Calculated properties

[HSE06-D3(BJ)//r2SCAN+rVV10] hydrogen-passivated (2×1) reconstruction of the silicon (001) surface, outside the reaction site, reaction Ge2H6(g) → GeH3* + GeH3* (dissociative adsorption) at neighbouring atoms of two dimers in one row (bare Ge and bare Ge), 2.36 nm² supercell (remark: r2SCAN+rVV10 missed its lab check on barriers): activation barrier (from the adsorbed state) = 0.58 eV, transition-state energy (relative to the separated reactants) = -0.10 eV, reverse barrier = 2.58 eV, overall barrier (largest rise from any state to a later one) = 0.58 eV
[r2SCAN+rVV10] amorphous SiO2 film surface with an areal OH density of 4.1/nm², reaction O-H* + APTES → O-Si(OEt)2(C3H8N)* + EtOH (APTES = (3-aminopropyl)triethoxysilane), surface cell area 1.45 nm² (remark: this method missed its lab check on barriers; a lower path may exist; one patch of a glass that a learned potential made; the slab has a lower form): activation barrier (from the adsorbed state) = 1.12 eV, transition-state energy (relative to the separated reactants) = -0.64 eV
[RPBE//r2SCAN+rVV10] bare Cu(111), reaction C2H3O2* + H2O → AcOH + OH* at a full inhibitor layer of acetic acid (bound by AcOH → C2H3O2* + ½ H2; 6.7 per nm²), 1.48 nm² cell (remark: r2SCAN+rVV10 missed its lab check on layers' densities and losses; includes a rearrangement of the surface; other bonds change too): activation barrier (from the adsorbed state) = 0.41 eV
[r2SCAN+rVV10] Al(111) with 0.9 H/nm² on the terrace, etch step *Al + *H → AlH(g) (the Al is an adatom, and takes H from the terrace), 1.10 nm² supercell (remark: not checked against measurements; the saddle may be that of another motion): activation barrier = 0.13 eV, reverse barrier (from the adsorbed products) = 0.47 eV, overall barrier (largest rise from any state to a later one, desorption included) = 2.25 eV
[rev-vdW-DF2//r2SCAN+rVV10] hydroxyl-covered α-Al2O3(0001) surface bearing 15.3 bridging OH groups nm⁻², reaction O-AlMe(OiPr)* + O3 → O-Al(OiPr)(OOOMe)* (oxidant's insertion; following O-H* + AlMe2(OiPr) → O-AlMe(OiPr)* + CH4; the grafted Al is bonded to one O and one OH of the surface), 1.37 nm² supercell (remark: not checked against measurements; a barrierless path may exist; a higher saddle may lie on the way; a lower path may exist; its electronic state is in doubt; one determinant describes ozone poorly; the saddle covers only a later part of the step; the saddle may be that of another motion): activation barrier (from the start of the path) = 0.08 eV, transition-state energy (relative to the separated reactants) = -0.95 eV, reverse barrier = 2.33 eV
[r2SCAN+rVV10] Si(100)-(2×1):H with one H per dimer atom, reaction Si-H* + AsH3 → Si-AsH2* + H2, surface cell area 1.18 nm² (remark: this method missed its lab check on barriers): activation barrier (from the adsorbed state) = 2.03 eV, transition-state energy (relative to the separated reactants) = 1.84 eV
[rev-vdW-DF2//r2SCAN+rVV10] clean (110) surface of molybdenum, reaction MoO2(acac)2 → MoO2(acac)2* (between the inhibitors; MoO2(acac)2 = bis(acetylacetonato)dioxomolybdenum) at a full inhibitor layer of bis(dimethylamino)dimethylsilane (bound by SiMe2(NMe2)2 → SiC6H17N2* + ½ H2; 2.0 per nm²), surface cell area 1.54 nm² (remark: not checked against measurements; the adsorbed precursor is ionized, so this holds only at about one per cell; the inhibitors move aside, over an unknown barrier; the top may be a constrained point on the way into the layer): activation barrier (from the adsorbed state) = 1.38 eV
[rev-vdW-DF2//r2SCAN+rVV10] hydroxylated monoclinic ZrO2(-111), with 4.5 bridging OH per nm², carrying the product of O-H* + MoO2Cl2 → O-MoO2Cl* + HCl, reaction MoO2Cl* + H2 → MoHO2* + HCl, surface cell area 1.33 nm² (remark: not checked against measurements; the precursor's own reaction is doubtful): activation barrier (from the adsorbed state) = 1.73 eV, transition-state energy (relative to the separated reactants) = 1.58 eV, reaction energy (from the separated reactants to the adsorbed products) = 1.41 eV, reaction energy (from the separated reactants to the separated products) = 1.60 eV, desorption energy of the gaseous product = 0.19 eV
[r2SCAN+rVV10] amorphous WO3 with 4.1 OH per nm² (a model of tungsten's native oxide), carrying the product of O-H* + Ru(EtCp)2 → O-Ru(EtCp)* + EtCpH, reaction Ru(EtCp)* + H2 → RuH(EtCp)* + H* (with that H on an atom that held the fragment), surface cell area 1.46 nm² (remark: not checked against measurements; may be too low, as electrons probably enter the slab's coarsely sampled conduction band; one patch of a glass that a learned potential made): activation barrier (from the adsorbed state) = 1.29 eV, transition-state energy (relative to the separated reactants) = 0.86 eV, reaction energy (from the separated reactants to the adsorbed products) = 0.19 eV
[ωB97M-V//r2SCAN+rVV10] amorphous HfO2 film surface with an areal OH density of 6.7/nm², reaction EtOH → OEt* + H* (by O-H scission; EtOH = ethanol), surface cell area 1.19 nm² (remark: r2SCAN+rVV10 missed its lab check on barriers; one patch of a glass that a learned potential made): activation barrier (from the adsorbed state) = 0.67 eV, transition-state energy (relative to the separated reactants) = -0.54 eV
[HSE06-D3(BJ)//r2SCAN+rVV10] GaAs(110), with one OH on each top Ga and one H on each top As, etch step *Ga + *OH + HI(g) → *Ga-I + H2O(g) (HI turning OH into H2O), 1.35 nm² supercell (remark: not checked against measurements; a higher saddle may lie on the way; the saddle covers only a later part of the step; the surface is metastable, as it has a lower form): activation barrier (from the start of the path) = 0.08 eV, transition-state energy (relative to the separated reactants) = -1.14 eV, overall barrier (largest rise from any state to a later one, desorption included) = 0.51 eV
[RPBE//r2SCAN+rVV10] GaN(10-10) with coadsorbed NH2 (one on each surface Ga) and H (one on each surface N), etch step *NH + HCl(g) → Cl (on 1 Ga) + *NH-H (HCl splitting its H-Cl bond), cell area 0.99 nm² (remark: not checked against measurements; a barrierless path may exist; a higher saddle may lie on the way; the saddle covers only a later part of the step): activation barrier (from the start of the path) = 0.42 eV, transition-state energy (relative to the separated reactants) = 1.77 eV, overall barrier (largest rise from any state to a later one) = 1.77 eV
[ωB97M-V//r2SCAN+rVV10] amorphous Si3N4 with 4.3 NH2 and 4.3 NH per nm², reaction NH2* + MeSO3H → O3SMe* + NH3 (MeSO3H = methanesulfonic acid), 1.16 nm² cell (remark: r2SCAN+rVV10 missed its lab check on barriers; its edge-sharing tetrahedra may be unusually reactive; one patch of a glass that a learned potential made; the slab has a lower form): activation barrier (from the adsorbed state) = 0.38 eV, transition-state energy (relative to the separated reactants) = -0.65 eV, largest barrier from a minimum on the path itself = 0.48 eV
[RPBE//r2SCAN+rVV10] clean (0001) surface of ruthenium, reaction SiMe2(C2H4CF3)(NMe2) → SiMe2(C2H4CF3)* + NMe2* (SiMe2(C2H4CF3)(NMe2) = (dimethylamino)dimethyl(3,3,3-trifluoropropyl)silane), surface cell area 1.01 nm² (remark: r2SCAN+rVV10 missed its lab check on barriers; crowded by its periodic images): activation barrier (from the adsorbed state) = 1.40 eV, transition-state energy (relative to the separated reactants) = 2.32 eV
[r2SCAN+rVV10] H-passivated 4H-SiC(0001) with one H atom per top-layer Si, reaction Si-H* + aniline → Si-NHPh* + H2, surface cell area 0.98 nm² (remark: this method missed its lab check on barriers; on the hexagonally stacked one of this polytype's two terraces): activation barrier (from the adsorbed state) = 2.05 eV, transition-state energy (relative to the separated reactants) = 1.59 eV
[r2SCAN+rVV10] OH-covered a-Ta2O5 with 4.7 OH nm⁻², reaction O-H* + Zr(NMe2)4 → O-Zr(NMe2)3* + HNMe2 (first ligand exchange), 1.27 nm² supercell (remark: this method missed its lab check on barriers; a barrierless path may exist; a lower path may exist; one patch of a glass that a learned potential made): activation barrier (from the adsorbed state) = 0.03 eV, transition-state energy (relative to the separated reactants) = -1.63 eV, reverse barrier (from the adsorbed products) = 0.56 eV